| Formula | Space group | Case | Theory | Remark | Substitution energy E_sub [eV] |
|---|---|---|---|---|---|
| ordered Sn0.4375Ge0.375Si0.1875 | Pm | lead dopant on a tin site (site 1 of 7), 1 in 14 | r2SCAN+rVV10 | - | 0.5 |
| Ca2Pt7GaP3 | F222 | antimony dopant on a phosphorus site (4-fold site), 1 in 12 | MACE-MPA-0 (machine-learned potential) | - | 1.4 |
| chalcopyrite cadmium tin phosphide | I-42d | titanium dopant on a tin site, 1 in 8 | PBEsol | - | -0.6 |
| BaMn2Bi2 | I4/mmm | Se substituting for Bi, 1 in 10 | r2SCAN+rVV10 | not the ground state; doubtful: it includes the strain energy of another functional's geometry | -1.3 |
| GaAl2BAs4 | R3m | tin dopant on a gallium site, 1 in 4 | PBEsol | doubtful | 1.4 |
| Mg2PtSn | P4/mmm | aluminum dopant on a platinum site, 1 in 8 | PBEsol | - | 1.6 |
| SrAl3Si | I4mm | germanium dopant on a silicon site, 1 in 5 | PBEsol | - | -0.2 |
| Pd13Te3 | Fd-3m | sulfur dopant on a tellurium site (site 2 of 2), 1 in 6 | r2SCAN | - | 0.8 |
| SrCaIr2Si2 | P4mm | Ni substituting for Ir, 1 in 8 | LDA | doubtful: it includes the strain energy of another functional's geometry | 0.8 |
| Nb3Mo3CoAl | R3 | gold dopant on a cobalt site, 1 in 4 | r2SCAN | - | -0.3 |
| A15 V3Au | - | sodium dopant on a gold site, 1 in 8 | r2SCAN | - | 4.5 |
| Y6PtTe3S2 | C2/m | bromine dopant on a tellurium site (site 1 of 2), 1 in 12 | r2SCAN | - | 0.4 |